Simulation summary

[MS-PBEl] CrPt5 [Pm]: magnetization M = 0.00 μB/atom
[r2SCAN] GaMn2Ta [P4/mmm, tetragonal], +3.6% biaxial strain in the (001) plane (remark: doubtful: the cells may be in different spin or electronic states, so their differences needn't come from the stated change): magnetization M = 1.04 μB/atom